{"formula": "AlN(10-10), with one NH2 on each top Al and one H on each top N, after replacing 1.1 NH2 per nm² by F", "case": "0.93 nm² cell", "xc": "HSE06//r2SCAN+rVV10", "shift of the vacuum level from the unmodified surface, relative to the potential deep in the slab [eV]": 0.28}
{"formula": "initially bare monoclinic HfO2(-111), after replacing 0.8 O per nm² by S", "case": "1.31 nm² cell", "xc": "r2SCAN+rVV10", "shift of the vacuum level from the unmodified surface, relative to the potential deep in the slab [eV]": 0.25}
{"formula": "initially clean Si(100)-p(2×2) with buckled dimers after adsorption of 5.1 H atoms per nm²", "case": "1.18 nm² cell", "xc": "RPBE//r2SCAN+rVV10", "remark": "r2SCAN+rVV10 missed its lab check on level shifts", "shift of the vacuum level from the unmodified surface, relative to the potential deep in the slab [eV]": -0.24}
{"formula": "hydroxylated wurtzite ZnO(0001) (5.6 bridging OH/nm²) with 5.5 OH/nm² exchanged for F", "case": "1.08 nm² cell", "xc": "RPBE//r2SCAN+rVV10", "remark": "the polar slab has an unscreened field", "shift of the vacuum level from the unmodified surface, relative to the potential deep in the slab [eV]": 2.47}